DFT results

| Formula | Space group | System | Functional | Remark | Result |
|---|---|---|---|---|---|
| tetragonal MgCoGe | P4/nmm | substitutional Ir on the Co site (Ir<sub>Co</sub>), 1-in-8 replacement | AM05 | - | density of states within about 0.4 eV of the Fermi energy 0.589 states/eV per atom |
| YHfCu10 | Pmmm | neutral Hf-on-Cu antisite (site 3 of 5), 24-atom cell | LDA | - | density of states within about 0.4 eV of the Fermi energy 0.551 states/eV per atom |
| rock-salt neptunium monotelluride | - | substitutional Ta on the Np site (Ta<sub>Np</sub>), 1-in-16 replacement | r2SCAN | - | density of states within about 0.4 eV of the Fermi energy 0.750 states/eV per atom; spin polarization near the Fermi level 37.83 %; total spin moment per cell 62.76 Bohr magnetons; maximum site-projected spin moment 4.112 Bohr magnetons |
| orthorhombic tungsten semicarbide | - | substitutional Si on the C site (Si<sub>C</sub>), 1-in-8 replacement | HSE06 | - | density of states within about 0.4 eV of the Fermi energy 0.373 states/eV per atom |
| tetragonal VPd<sub>5</sub>As | P4/mmm | substitutional Sn on the As site (Sn<sub>As</sub>), 1-in-4 replacement | r2SCAN | - | density of states within about 0.4 eV of the Fermi energy 0.494 states/eV per atom; spin polarization near the Fermi level 59.15 %; total spin moment per cell 8.243 Bohr magnetons; maximum site-projected spin moment 2.035 Bohr magnetons |
| cubic rubidium hexachlorotechnetate(IV) | Fm-3m | neutral vacant Tc site (Vac<sub>Tc</sub>), 36 atoms/cell | HLE17 | - | density of states within about 0.4 eV of the Fermi energy 0.918 states/eV per atom |
| infinite-layer CaCuO<sub>2</sub> | - | - | TM | - | density of states within about 0.4 eV of the Fermi energy 0.176 states/eV per atom |
| tetragonal W<sub>2</sub>Rh<sub>9</sub>Zn | P4/mmm | - | PBEsol | - | density of states within about 0.4 eV of the Fermi energy 0.765 states/eV per atom |
| tetragonal HfFeGe | P4/nmm | - | HSE06 | doubtful: the average over energy may be far from the value at the Fermi level itself, and can even change the other way | density of states within about 0.4 eV of the Fermi energy 0.378 states/eV per atom |
| tetragonal Y<sub>3</sub>Au<sub>2</sub>Ga | P4/mmm | neutral Y self-interstitial (Y<sub>i</sub>), 24 atoms/cell | OFR2 | - | density of states within about 0.4 eV of the Fermi energy 0.606 states/eV per atom |
| 4Hb-TaSe2 | P63/mmc | Lu substituting for Ta (site 2 of 2), 1 in 12 | r2SCAN | - | density of states within about 0.4 eV of the Fermi energy 0.503 states/eV per atom |
| monoclinic Nb<sub>3</sub>Mo<sub>5</sub>CN<sub>7</sub> | Pm | neutral vacant Mo site (Vac<sub>Mo</sub>) (site 1 of 5), 32 atoms/cell | r2SCAN+D3(BJ)-ATM | - | density of states within about 0.4 eV of the Fermi energy 0.378 states/eV per atom |
| tetragonal NiCu<sub>5</sub>In<sub>2</sub> | P4/mmm | neutral O interstitial defect (O<sub>i</sub>), 32 atoms/cell | PBEsol | - | density of states within about 0.4 eV of the Fermi energy 0.370 states/eV per atom |
| tetragonal RhPdBi<sub>4</sub> | P4/mmm | substitutional Pb on the Bi site (Pb<sub>Bi</sub>), 1-in-16 replacement | r2SCAN+rVV10+SOC | - | density of states within about 0.4 eV of the Fermi energy 0.528 states/eV per atom |
| tetragonal Ti<sub>2</sub>WIn | P4/mmm | neutral vacant W site (Vac<sub>W</sub>), 32 atoms/cell | HSE06 | - | density of states within about 0.4 eV of the Fermi energy 0.477 states/eV per atom |
| Ni3Ti-type TiPt<sub>3</sub> | - | - | LAK | - | density of states within about 0.4 eV of the Fermi energy 0.466 states/eV per atom |